DFT results

| compound | space group | system | method | result |
|---|---|---|---|---|
| niobium phosphide | P-6m2 | (10-10) in-plane biaxial strain of -2.25%, no out-of-plane cell relaxation | WC+SOC | density of states within about 0.2 eV of the Fermi energy 0.317 states/eV per atom; mean magnitude of the group velocity on the Fermi surface 3.277 10⁵ m/s |
| hexagonal sodium antimonide | - | uniaxially strained by +1% along [1-100] | PBEsol | lowest Γ-point phonon frequency excluding acoustic modes (imaginary reported as negative) 44.78 1/cm |